First-principles data

| crystal | symmetry | case | theory | result |
|---|---|---|---|---|
| ScNO₄ | I4₁/amd | - | DFT (PBEsol) | bulk modulus 133 GPa |
| PbGe₄SiN₈ | C2/m | - | PET-OMat-S (machine-learned potential) | bulk modulus 181 GPa |
| CaCdSSe | Pmm2 | - | DFT (PBE) | volume 30.6 Å³ per atom |
| Cd₂ZnCl₆ | C2/m | -0.8% isotropic strain within the (010) plane | PBE+D3(BJ) | longest distance from Cd to its first shell of neighbours 2.652 Å; strain normal to the (010) plane 0.480 % |